Computed values

Formula	Method	Remark	ΔH_298K for the reaction [eV]
the reaction Mo(N(CH3)2)4(g) + 2/3 Si3H8(g) → MoSi2(s) + 4 HN(CH3)2(g) + 2/3 H2(g)	ωB97M(2) with measured sublimation enthalpies and rev-vdW-DF2's formation energy of the solid	the same calculation in ωB97M-V missed its lab check	-3.99